Calculated properties

formula; space group; case; method; result
Li2CaSi; P4/mmm; (110) surface, 5.0 Å film; PBE; "average distance from each atom to its closest neighbor 2.703 Å; vertical distance between the film's topmost and bottommost nuclei 2.879 Å; closest atom–atom distance 2.548 Å"
monoclinic Sn2GeSe6; C2/m; two-dimensional (2D) nanosheet, 1 layer; r2SCAN+D3(BJ); "average distance from each atom to its closest neighbor 2.628 Å; vertical distance between the top and bottom atoms 3.204 Å; lattice parameter along the a axis 3.749 Å; b 19.46 Å"
orthorhombic NiSb2 (nickel diantimonide); Pnnm; (100)-oriented surface, 5.2 Å film; PBE; "average distance from each atom to its closest neighbor 2.454 Å; vertical distance between the film's topmost and bottommost nuclei 4.688 Å; closest atom–atom distance 2.443 Å"
chalcopyrite ZnGeP2; I-42d; (110) surface, 5.8 Å film; PBEsol; "average distance from each atom to its closest neighbor 2.300 Å; vertical distance between the film's topmost and bottommost nuclei 4.444 Å; closest atom–atom distance 2.232 Å"
tetragonal intermetallic TiAu2; I4/mmm; (001)-oriented surface, 4.2 Å film; PBEsol; "average distance from each atom to its closest neighbor 2.802 Å; vertical distance between the film's topmost and bottommost nuclei 2.848 Å; closest atom–atom distance 2.802 Å"
monoclinic Al2B3P5; Cm; (010)-oriented surface, 5.1 Å film; PBEsol; "average distance from each atom to its closest neighbor 2.012 Å; vertical distance between the film's topmost and bottommost nuclei 4.371 Å; closest atom–atom distance 1.898 Å"
RhIrO4; Cmmm; (100) surface, 6.4 Å film; PBE; "average distance from each atom to its closest neighbor 1.962 Å; vertical distance between the film's topmost and bottommost nuclei 5.728 Å; closest atom–atom distance 1.919 Å"
trigonal Zr3CN2; P-3m1; (10-10)-oriented surface, 8.5 Å film; PBEsol; "average distance from each atom to its closest neighbor 2.139 Å; vertical distance between the film's topmost and bottommost nuclei 7.111 Å; closest atom–atom distance 2.026 Å"